Calculated properties

## Ca3Ga2Pt4 (C2/m), (0 1 0)-oriented surface, thickness t = 4.2 Å
SevenNet-l3i5 (machine-learned potential) results
surface energy per unit area: 0.87 J m⁻²

## Al3In2P4Sb (R3m), (11-20)-oriented surface, thickness t = 6.1 Å
sX-LDA results
remark: doubtful: it includes the strain energy of another functional's geometry
surface energy per unit area: 0.86 J m⁻²

## Au5Cu4Mg (P4/mmm), (1 0 1)-oriented surface, thickness t = 12.4 Å
r2SCAN results
surface energy per unit area: 1.35 J m⁻²

## Ag2PdY3 (P4/mmm), (1 1 0)-oriented surface, thickness t = 10.0 Å
PBEsol results
surface energy per unit area: 1.10 J m⁻²